Pd1 Pt1 Zr6 in Pm-3, No. 200 was studied in PBEsol+DMFT, where its maximum PM-phase persistent d-shell moment equals 0.015 Bohr magnetons, its largest instantaneous d-shell moment m_inst equals 0.839 Bohr magnetons and its quasiparticle mass enhancement equals 1.002.

Within PBEsol+DMFT, Al1 Co1 Si1 in P4/nmm, No. 129 is found to have a maximum PM-phase persistent d-shell moment of 0.184 Bohr magnetons, a largest instantaneous d-shell moment m_inst of 1.327 Bohr magnetons and a quasiparticle mass enhancement of 1.319.

Within PBEsol+DMFT, Co3 Fe3 Pd2 Pt2 in Pmm2, No. 25 ((1,1) superlattice) is found to have a maximum PM-phase persistent d-shell moment of 2.505 Bohr magnetons and a largest instantaneous d-shell moment m_inst of 2.761 Bohr magnetons.

Within PBEsol+DMFT, Bi1 Co1 Ga1 In1 La1 in Pmmm, No. 47 ((1,1) superlattice) is found to have a maximum PM-phase persistent d-shell moment of 0.141 Bohr magnetons, a largest instantaneous d-shell moment m_inst of 1.333 Bohr magnetons and a quasiparticle mass enhancement of 1.129.

Cr4 Ga1 in I4/m, No. 87 was studied in PBEsol+DMFT, where its maximum PM-phase persistent d-shell moment equals 0.177 Bohr magnetons, its largest instantaneous d-shell moment m_inst equals 1.948 Bohr magnetons and its quasiparticle mass enhancement equals 1.287.

Within PBEsol+DMFT, rock-salt MnSe (remark: not the ground state) is found to have a maximum PM-phase persistent d-shell moment of 4.810 Bohr magnetons and a largest instantaneous d-shell moment m_inst of 4.829 Bohr magnetons.

TaNbCo4 in F-43m (1 + 1 superlattice) was studied in PBEsol+DMFT, where its maximum PM-phase persistent d-shell moment equals 0.230 Bohr magnetons, its largest instantaneous d-shell moment m_inst equals 1.746 Bohr magnetons and its quasiparticle mass enhancement equals 1.373.

Within PBEsol+DMFT, CrB-type NiB is found to have a maximum PM-phase persistent d-shell moment of 0.028 Bohr magnetons, a largest instantaneous d-shell moment m_inst of 1.054 Bohr magnetons and a quasiparticle mass enhancement of 1.164.

Within PBEsol+DMFT, Co1 Fe1 Ni3 in R3m, No. 160 is found to have a maximum PM-phase persistent d-shell moment of 1.798 Bohr magnetons and a largest instantaneous d-shell moment m_inst of 2.375 Bohr magnetons.

Within PBEsol+DMFT, Co1 Ni1 in P4/nmm, No. 129 ((4,4) superlattice) is found to have a maximum PM-phase persistent d-shell moment of 0.809 Bohr magnetons, a largest instantaneous d-shell moment m_inst of 1.620 Bohr magnetons and a quasiparticle mass enhancement of 2.161.

Within PBEsol+DMFT, Ga1 Nb1 Ta1 in P6_3/mmc, No. 194 is found to have a maximum PM-phase persistent d-shell moment of 0.067 Bohr magnetons, a largest instantaneous d-shell moment m_inst of 1.745 Bohr magnetons and a quasiparticle mass enhancement of 1.053.

Ca1 Cu4 O6 Pb1 in P2_1/m, No. 11 ((2,2) superlattice) was studied in PBEsol+DMFT, where its maximum PM-phase persistent d-shell moment equals 0.827 Bohr magnetons and its largest instantaneous d-shell moment m_inst equals 0.939 Bohr magnetons.